Crystal; Space group; Case; Functional; Remark; Result
WMoN2; P3m1; +3% biaxial strain in the (10-10) plane, other dimensions held; LDA; -; "strain-induced change in total energy 47.93 meV atom⁻¹; average of the two in-plane principal stresses (tension taken as positive) 21.04 GPa"
MgTiGeO5; Amm2, orthorhombic; +1.2% biaxial strain parallel to (010); PBEsol; -; "strain-induced change in total energy 2.480 meV atom⁻¹; average of the two in-plane principal stresses (tension taken as positive) 2.966 GPa"
Ti; P6/mmm; +2% biaxial strain in the (10-10) plane; GFN1-xTB (tight binding); -; "strain-induced change in total energy 10.98 meV atom⁻¹; average of the two in-plane principal stresses (tension taken as positive) 4.234 GPa"
Ba2SrTi3O9; Amm2; -2.25% uniaxial strain along [100], other dimensions held; r2SCAN; -; "strain-induced change in total energy 7.135 meV atom⁻¹; σ (uniaxial, tension positive) -7.839 GPa"
CdPTe3; C2/m, monoclinic; +3.6% (001) biaxial strain, out-of-plane dimension fixed; PBE+D3(BJ); -; "strain-induced change in total energy 17.68 meV atom⁻¹; average of the two in-plane principal stresses (tension taken as positive) 2.542 GPa"
ordered W0.5Mo0.5S1.75Se0.25; Pm, monoclinic; -0.5% biaxial strain parallel to (001); MACE-MPA-0+D3(BJ) (machine-learned potential); -; "strain-induced change in total energy 0.944 meV atom⁻¹; average of the two in-plane principal stresses (tension taken as positive) -1.687 GPa"
RuRh; C2/m; -1.6% biaxial strain in the (100) plane; PET-MAD-S 1.6 (machine-learned potential); -; "strain-induced change in total energy 13.78 meV atom⁻¹; average of the two in-plane principal stresses (tension taken as positive) -10.41 GPa"
ScInN2; P3m1; -0.75% biaxial strain in the (0001) plane; r2SCAN; -; "strain-induced change in total energy 1.260 meV atom⁻¹; average of the two in-plane principal stresses (tension taken as positive) -1.685 GPa"
TaPO5; C2/c, monoclinic; -3.6% (100) biaxial strain, out-of-plane dimension fixed; CHGNet 0.3.0 (machine-learned potential); -; "strain-induced change in total energy 20.33 meV atom⁻¹; average of the two in-plane principal stresses (tension taken as positive) -6.839 GPa"
B1 LiBr; -; +1.8% shear deformation between [001] and [110]; r2SCAN; -; "strain-induced change in total energy 0.441 meV atom⁻¹; shear stress 0.383 GPa"
BN; -; isolated sheet, strained -1.5% along both in-plane axes; non-SCC DFTB+LJ (tight binding); -; "strain-induced change in total energy 15.56 meV atom⁻¹; avg. in-plane σ_2D (tension > 0) -6.312 N/m"
Ba4HfZr3O12; Im-3m; -1% biaxial strain in the (001) plane; PET-OMAD-S (machine-learned potential); -; "strain-induced change in total energy 3.273 meV atom⁻¹; average of the two in-plane principal stresses (tension taken as positive) -3.673 GPa"
Ti4NbN5; C2/m, monoclinic; +2% biaxial strain parallel to (010); SevenNet-l3i5 (machine-learned potential); -; "strain-induced change in total energy 11.98 meV atom⁻¹; average of the two in-plane principal stresses (tension taken as positive) 9.767 GPa"
Ti8CN3; C222, orthorhombic; +3% (001) biaxial strain, out-of-plane dimension fixed; PET-MAD-S 1.6 (machine-learned potential); -; "strain-induced change in total energy 27.58 meV atom⁻¹; average of the two in-plane principal stresses (tension taken as positive) 10.94 GPa"
Ti2Hf3Nb2C7; Imm2, orthorhombic; -0.75% biaxial strain parallel to (001); MACE-MPA-0 (machine-learned potential); -; "strain-induced change in total energy 2.396 meV atom⁻¹; average of the two in-plane principal stresses (tension taken as positive) -4.452 GPa"
4H-SiC; P63mc; +1.5% biaxial strain in the (0001) plane; non-SCC DFTB (tight binding); -; "strain-induced change in total energy 7.216 meV atom⁻¹; average of the two in-plane principal stresses (tension taken as positive) 6.839 GPa"
ordered Zr0.5Ti0.5Si2; F222, orthorhombic; +1.6% biaxial strain parallel to (001); PBE; doubtful; strain-induced change in total energy 6.585 meV atom⁻¹
SnSi5C6; P3m1, trigonal; uniaxial [0001] strain of +1.6%; MACE-MPA-0+D3(BJ) (machine-learned potential); -; "strain-induced change in total energy 3.864 meV atom⁻¹; σ (uniaxial, tension positive) 6.823 GPa"
ordered In0.75Ga0.25Te0.5Se0.5; P3m1, trigonal; +3% biaxial strain parallel to (0001); PBE+D3(BJ); -; "strain-induced change in total energy 10.34 meV atom⁻¹; average of the two in-plane principal stresses (tension taken as positive) 1.779 GPa"
CsSnClIBr; P4/mmm, tetragonal; uniaxial [100] strain of -1.2%; PET-OMAD-S (machine-learned potential); -; "strain-induced change in total energy 0.863 meV atom⁻¹; σ (uniaxial, tension positive) -0.600 GPa"
Ag2Cu3Se4; P-43m, cubic; +1.6% biaxial strain parallel to (001); PBEsol; -; "strain-induced change in total energy 1.552 meV atom⁻¹; average of the two in-plane principal stresses (tension taken as positive) 0.760 GPa"
ordered W0.5Mo0.5Se1.75Te0.25; Pm, monoclinic; -2% biaxial strain parallel to (001); PET-OMAD-S+D3(BJ) (machine-learned potential); -; "strain-induced change in total energy 11.62 meV atom⁻¹; average of the two in-plane principal stresses (tension taken as positive) -4.915 GPa"
Co5Ge2Si3; C2/m; +1.5% biaxial strain in the (001) plane; MACE-MPA-0 (machine-learned potential); -; "strain-induced change in total energy 2.819 meV atom⁻¹; average of the two in-plane principal stresses (tension taken as positive) 2.542 GPa"
B2 MgAg; Pm-3m; +1.5% uniaxial strain along [110]; EAM (force field); -; "strain-induced change in total energy -0.160 meV atom⁻¹; σ (uniaxial, tension positive) -0.087 GPa"
ordered H2Mg0.5Zn0.5O2; C2/m, monoclinic; uniaxial [010] strain of +1.5%; PBE+D3(BJ); -; "strain-induced change in total energy 0.755 meV atom⁻¹; σ (uniaxial, tension positive) 1.918 GPa"
ordered Zr0.25Ti0.75O2; P-4m2, tetragonal; -2.4% biaxial strain parallel to (001); GFN1-xTB (tight binding); -; "strain-induced change in total energy 6.800 meV atom⁻¹; average of the two in-plane principal stresses (tension taken as positive) -4.178 GPa"
ordered In0.5Ga0.5P; P3m1, trigonal; uniaxially strained by +3% along [11-20], zero transverse strain; PBEsol; -; "strain-induced change in total energy 7.625 meV atom⁻¹; σ (uniaxial, tension positive) 3.520 GPa"
Y3Sc4GaN8; Pmmm; +2% uniaxial strain along [100], other dimensions held; PBEsol; -; "strain-induced change in total energy 5.468 meV atom⁻¹; σ (uniaxial, tension positive) 7.017 GPa"
6H-ZnS; -; uniaxial [0001] strain of -3%; PBE; -; "strain-induced change in total energy 6.571 meV atom⁻¹; σ (uniaxial, tension positive) -3.466 GPa"
SnPt2S6; P-3m1; +2% biaxial strain in the (0001) plane; PET-OMat-S+D3(BJ) (machine-learned potential); -; "strain-induced change in total energy 8.818 meV atom⁻¹; average of the two in-plane principal stresses (tension taken as positive) 3.671 GPa"
ordered W0.5Mo0.5GeSi; Amm2, orthorhombic; +3% (001) biaxial strain, out-of-plane dimension fixed; PBE; -; "strain-induced change in total energy 34.70 meV atom⁻¹; average of the two in-plane principal stresses (tension taken as positive) 11.89 GPa"
Li2AuSb; F-43m; +1.6% uniaxial strain along [111]; MACE-MPA-0 (machine-learned potential); -; "strain-induced change in total energy 1.292 meV atom⁻¹; σ (uniaxial, tension positive) 1.403 GPa"